Calculated properties

According to rev-vdW-DF2//r²SCAN+rVV10, the ligand transfer Cl* + Sn(acac)2 → acac* + SnCl(acac), which hands acac to a top Cu atom (originally bonded to 3 Cl) on CuCl(110) facet (1.60 nm² slab cell) (remark: not checked against measurements; the whole slab distorted, so it may not be the real surface) has an adsorption energy E_ads prior to reaction, with negative values for exothermic adsorption of -1.01 eV, an E(adsorbed products) − E(separated reactants) of -0.35 eV and a net reaction energy including product desorption, relative to the separated reactants, for the lowest-energy surface form found of 0.24 eV.

At the optB88-vdW//rev-vdW-DF2 level, Ni(N,N,N',N'-tetramethylethylenediamine)Cl2* + AlH2* → Ni(N,N,N',N'-tetramethylethylenediamine)Cl* + AlH2Cl* on Al-terminated Ni2Al3(10-11) (tmeda: tetramethylethylenediamine) (remark: the same calculation in rev-vdW-DF2 missed its lab check; a lower path, on which other bonds change too, may exist) shows a ΔE‡ from the separately adsorbed reactants of 0.54 eV.

According to HSE06, F_O in amorphous In-Ga-Zn-O (In:Ga:Zn = 1:4:1) (O site originally coordinated by Ga (1.82 Å), Zn (1.96 Å) and In (2.08 Å)) (remark: a learned potential made the glass; not checked against measurements; one site in one model) has a Fermi level, counted upwards from the conduction band minimum, at which the ion takes two electrons and parts into a neutral O vacancy and a distant ion (charge +1) of 0.00 eV.

At the HSE06 on r²SCAN geometries level, a Ga atom (bonded to 4 O; 3.54 Å from the defect) at interstitial H (charge -1; as a hydroxyl; nearest metals Ga at 2.5 Å, Ga at 2.6 Å, In at 2.9 Å, In at 3.1 Å and Ga at 3.3 Å) in amorphous indium-gallium oxide (1:2 In:Ga) (remark: such values missed their lab check; a learned potential made the glass; it may ionize in a larger cell; metals trap two of the electrons, and in HSE06 such forms are almost never as stable as charge +1) shows a nuclear quadrupole coupling constant C_Q of ⁷¹Ga of 14.8 MHz.

At the r²SCAN+rVV10 with PBEsol's Born charges and ε∞ level, rutile-phase TiO2 containing 1 Mg and 1 W in place of Ti atoms per 16 formula units (lowest-energy supercell configuration found, free of stress, orthorhombic Fmm2, undistorted rutile cell axes a ≤ b, single domain at 0 K, clamped cell) (remark: this method missed its lab check; functionals disagree on how polar it is; the cell is polar, so this may be a frozen ferroelectric's response; undoped rutile TiO2 comes out much too soft) shows a differential permittivity along c averaged over fields from −1 to +1 MV/cm of 220, a field-induced polarisation along c at 1 MV/cm, stiffer sense of 17.55 μC cm⁻², a W_st at 1 MV/cm (along c, stiffer sense) of 7.38 J/cm³, a P_ind (1 MV/cm, c axis, softer polarity) of 21.14 μC cm⁻² and an energy storage density at 1 MV/cm in the softer direction along the c axis of 9.30 J/cm³.

According to r²SCAN, the silver-indium pair (Ag_Cd–In_Cd) in cubic CdTe (charge state 0) has a QTAIM charge of a single Te atom 1.6 Å away from the defect centre of -0.52 e, a Te Bader charge averaged over 2 atoms located 3.6 Å from the center of the defect of -0.53 e, a Te Bader charge averaged over 2 atoms located 3.7 Å from the center of the defect of -0.60 e, a Cd Bader charge averaged over 4 atoms located 4.0 Å from the center of the defect of 0.59 e, a QTAIM charge of a single Te atom 4.8 Å away from the defect centre of -0.53 e and a QTAIM charge of a single Te atom 4.9 Å away from the defect centre of -0.60 e.

At the ωB97M-V//r²SCAN+rVV10 level, the reaction Li* + en(g) → Li(en)* (en = ethylenediamine) at a top Li atom (originally bonded to 5 F) on LiF(100) facet (1.18 nm² slab cell) (remark: not checked against measurements) shows a ΔE_rxn for the ligand-uptake step of -0.72 eV.

At the LAK ΔSCF on r²SCAN geometries level, an In atom (neighbours O at 2.08, 2.17, 2.22, 2.34 and 2.36 Å; H at 1.83 Å; nearest metal Zn at 2.91 Å; 1.83 Å from the defect) at interstitial H (charge -1; as H on metal; nearest metals In at 1.8 Å, In at 1.9 Å, Zn at 2.9 Å, Zn at 3.0 Å and Zn at 3.2 Å) in amorphous indium-zinc oxide (1:1 In:Zn) (remark: not checked against measurements; a learned potential made the glass; usually not the lowest form at this charge; without the cell's charged background, about 0.2 eV higher per unit of positive charge) shows an In 3d XPS binding energy shift vs. the mean over In atoms in the defect-free film of -0.24 eV.

At the r²SCAN-D4//ωB97X-D3(BJ) level, the gas-phase ligand exchange Rh(CH2CHCH2)3 + Al(N(CH3)2)3 → Rh(CH2CHCH2)2(N(CH3)2) + Al(CH2CHCH2)(N(CH3)2)2 (remark: not checked against measurements) shows a heat of reaction ΔH at 298 K of 141.7 kJ/mol.

According to PBEsol, the band of the O-H stretch of weakly hydrogen-bonded OH bonded to Hf and Si (one mode per cell) at the reacting site after the step O-HfBr3* + H2S → O-HfBr2(SH)* + HBr (earlier: HfBr4 binds at O-H and loses Br as HBr) on SiO2(101) (α-cristobalite, 4.9 single silanols/nm²) (1.6 nm² per periodic cell) (remark: such values missed their lab check in r2SCAN+rVV10; the product may have lower forms) has a harmonic wavenumber of 3361 cm^-1.

According to r²SCAN + transition-state theory, interstitial H in amorphous In-Sn oxide (In:Sn = 5:1) (155-atom sample no. 1) (remark: a learned potential made the glass; the activation energy is too high, to judge by measurements on In-Ga-Zn oxides) has a common logarithm of the defect's diffusion coefficient in cm² s⁻¹, charge state +1, 100 °C of -18.5, a common logarithm of the defect's diffusion coefficient in cm² s⁻¹, charge state +1, 200 °C of -15.0, a common logarithm of the defect's diffusion coefficient in cm² s⁻¹, charge state +1, 300 °C of -12.7 and a common logarithm of the defect's diffusion coefficient in cm² s⁻¹, charge state +1, 400 °C of -11.1.

According to HSE06, the indium-chromium pair (In_Si–Cr_i) in diamond cubic Si (charge +1, spin 2, about Cs symmetry, nucleus: Si with 4 Si at 2.33 to 2.41 Å and 1 Cr at 2.56 Å, 2.56 Å from the atom with the most spin) (remark: the isotropic part lacks core polarization) has a ²⁹Si principal hyperfine coupling constant (smallest in magnitude) of 7.38 MHz, a median-magnitude eigenvalue of A(²⁹Si) of 7.87 MHz and a largest-magnitude principal component of A(²⁹Si) of 9.67 MHz.

According to r²SCAN+rVV10, polar orthorhombic (Pca21) ZrO2 with Nd on 6.25% of the cation sites and compensating vacancies on 1.56% of the O sites ((111) film at -2% biaxial strain, one quasi-random Zr30Nd2O63 cell) (remark: not checked against measurements) has a lattice constant a of 5.245 Å, a lattice parameter b of 5.063 Å and a c lattice parameter of 5.112 Å.

According to G0W0@ωB97X-D3(BJ)//ωB97X-D3(BJ), gaseous AlMeBr2 (name: dibromo(methyl)aluminium) (remark: not checked against measurements) has a binding energy of occupied level 2, counted from the highest, with levels of like energy grouped of 10.9 eV, a binding energy of occupied level 3, counted from the highest, with levels of like energy grouped of 11.1 eV, a binding energy of occupied level 4, counted from the highest, with levels of like energy grouped of 11.6 eV, a binding energy of occupied level 5, counted from the highest, with levels of like energy grouped of 12.1 eV, a binding energy of occupied level 6, counted from the highest, with levels of like energy grouped of 12.4 eV and a binding energy of occupied level 7, counted from the highest, with levels of like energy grouped of 14.6 eV.

At the r²SCAN level, an O atom (bonded to 1 In and 3 Zn; 3.08 Å from the defect) at an O vacancy (charge +2; the missing O was bonded to 4 Zn; nearest metals Zn at 2.0 Å, Zn at 2.4 Å, Zn at 2.8 Å, Zn at 2.8 Å and Zn at 3.1 Å) in amorphous indium-zinc oxide (1:2 In:Zn) (remark: not checked against measurements; a learned potential made the glass; includes a lasting rearrangement of the glass; without the cell's charged background, about 0.2 eV higher per unit of positive charge; with the core hole its sign may differ) shows an O 1s binding energy shift in the initial-state approximation, relative to the O mean in the pristine film of 0.86 eV and a defect-induced initial-state shift in the O 1s binding energy of the same atom of 0.59 eV.

According to r²SCAN, an O vacancy with added N near the interface of monoclinic HfO2(001) on amorphous SiO2 (1.5 Å into the monoclinic HfO2 from interface 1) (remark: one site in one model; shallow levels aren't counted; the defect moves or rebonds away from this site; includes a wider rearrangement of the stack) has a most stable charge state for E_F at the valence band maximum of monoclinic HfO2 of 3 e and a defect charge state favoured when the Fermi level sits at the conduction-band minimum of m-HfO2 of -1 e.